- HCdOCl (P63mc), Ag substituting for Cd, 1 in 8: DFT (r2SCAN) M_tot per cell 1 μ_B, maximum local spin moment 0.415 μ_B
- WMo3S4Se4 (#160), 2D sheet, 2 layers: DFT (r2SCAN) calculated smallest valence-to-conduction band gap at the same k-point 1.129 eV
- W2S3Se (#156), neutral interstitial O atom, 24-atom cell: PBE+D3(BJ) max. displacement of host atoms 1.414 angstrom
- Ga2NAs (#160), Sn replacing N, 1 in 7: DFT-PBEsol substitutional energy 0.3 eV
- Ge3Si2C (#44): DFT-PBEsol lattice parameter a 3.619 angstrom, lattice parameter b 3.721 angstrom, lattice parameter c 15.82 angstrom, calculated density 4.460 g/cm3, mean nearest-neighbour distance 2.207 angstrom, shortest interatomic distance 2.037 angstrom
- VHfO4 (#4), (001)-oriented surface, 14.9 Å film: vdW-DF-cx (remark: doubtful: it includes the strain energy of another functional's geometry) surface formation energy 2.8 J/m^2
- tetragonal germanium dioxide, (001)-oriented surface, 7.3 Å film: DFT-PBE surface formation energy 2.1 J/m^2
- Cd3MgSn4O8, 2D sheet: DFT-PBEsol enthalpy of formation -1.1 eV/atom
- ZrPI (P3m1), sheet, 2 layers: hybrid DFT (HSE06) (remark: doubtful) ionisation energy 7.0 eV
- Ni2TiBe (#123), neutral antisite Ni on the Ti sublattice, 32-atom cell: DFT-PBEsol mean density of states in a window of roughly ±0.4 eV centred on EF 0.637 states/eV per atom
- hexagonal sodium bismuthide (#194), (0001)-oriented surface, 4.8 Å film: WC electron affinity (EA) 2.5 eV
- AuGa, (001) film, about 9 Å thick, with Zn for the outermost Ga: DFT (LDA) (remark: doubtful) mean density of states in a window of roughly ±0.2 eV centred on EF 0.305 states/eV per atom
- ZrHfC2 (#129): DFT-PBEsol mean atomic volume 12 Å3/atom
- Bi5SbTe9 (#8), 2D sheet, 1 layer: HSE06@PBE electron affinity (EA) 4.1 eV
- Sn3Fe8Ti4C (#221): DFT (LDA) Voigt–Reuss–Hill shear modulus 89.36 GPa, Young's modulus (Voigt–Reuss–Hill average) 237.7 GPa, maximum zone-centre vibrational frequency of the computational cell 340.9 1/cm, polycrystalline Poisson's ratio ν (Hill average) 0.330, polycrystalline P-wave velocity 6.357 km/s, polycrystalline shear wave velocity 3.203 km/s
- Sn2CuPt (#164): MACE-MPA-0 (machine-learned potential) lowest optical-branch frequency at the BZ center (negative for an imaginary mode) 87.75 1/cm
- niningerite (magnesium sulfide), (001)-oriented surface, 12.9 Å film: HSE06@PBE electron affinity (EA) 2.3 eV
- WTaC (#156), neutral missing W atom, 27-atom cell, from the pure elements: DFT-PBE (remark: doubtful: it includes the strain energy of another functional's geometry) formation energy 3.1 eV
- SrBa5O6 (#12), neutral missing Ba atom (site 1 of 3), 24-atom cell, from the pure elements: DFT-PBEsol formation energy 6.6 eV
- LaYC2I2 (Cm), sheet, 2 layers: WC mean density of states in a window of roughly ±0.2 eV centred on EF 0.288 states/eV per atom
- Cd3Se2Te (#186), (10-10)-oriented surface, 7.6 Å film: PBE+D3(BJ) (remark: doubtful: it includes the strain energy of another functional's geometry) surface formation energy 0.4 J/m^2
- AlInAsSb (#160), Ge replacing As, 1 in 7: DFT (r2SCAN) (remark: doubtful: it includes the strain energy of another functional's geometry) substitutional energy 1.0 eV
- SiGe (#51), (001)-oriented surface, 11.0 Å film, hydrogen-capped: DFT (LDA) electron affinity (EA) 3.9 eV
- InGaSeTe (C2), (100) surface, 4.2 Å film: HSE06@PBE calculated smallest valence-to-conduction band gap at the same k-point 2.145 eV